Relaxed structures from a DFT study of atomic O adsorbed on Si-terminated HfSi(210) (axes b < c < a)

They can include metastable forms and reference structures, such as a clean host or a free molecule. Learned potentials proposed many of the starting structures, and made any amorphous part.

A slab (Hf24OSi24), relaxed in rev-vdW-DF2 with the first 20 atoms held:
49
Lattice="11.48 0 0 -4.7718 9.3161 0 0 0 20" pbc="T T F"
Si 0.788 1.233 6
Si 4.815 4.577 6
Si -1.598 5.891 6
Si 2.429 9.235 6
Hf 9.566 1.217 6.156
Hf 3.223 2.393 6.156
Hf 7.18 5.875 6.156
Hf 0.837 7.051 6.156
Hf 6.514 2.595 6.669
Hf 0.172 3.771 6.669
Hf 4.129 7.253 6.669
Hf -2.214 8.428 6.669
Si 4.923 0.411 6.825
Si 8.95 3.754 6.825
Si 2.537 5.069 6.825
Si 6.564 8.412 6.825
Si 2.329 3.303 8.543
Si 7.395 4.618 8.543
Si -0.057 7.961 8.543
Si 5.009 9.276 8.543
Hf 2.299 9.273 8.749
Hf 0.736 1.11 8.768
Hf 4.689 4.63 8.755
Hf -1.647 5.761 8.754
Hf 4.029 1.335 9.236
Hf 9.184 2.481 9.249
Hf 1.642 5.993 9.242
Si 6.451 2.532 9.342
Hf 6.784 7.149 9.25
Si 0.077 3.757 9.352
Si 4.054 7.194 9.364
Si -2.314 8.418 9.355
Hf 2.221 3.331 11.18
Si 4.911 3.258 11.247
Hf -0.132 7.995 11.18
Hf 4.95 9.205 11.181
Hf 7.316 4.557 11.255
Si -2.51 6.75 11.304
Si -0.162 2.081 11.364
Si 2.558 7.972 11.37
Hf 1.611 0.115 11.643
Hf 6.747 1.247 11.609
Hf -0.8 4.754 11.626
Hf 4.39 5.894 11.665
Si 4.002 1.173 12.064
Si 9.023 2.572 12.064
Si 1.609 5.839 12.069
Si 6.67 7.38 12.062
O 6.263 5.801 12.697
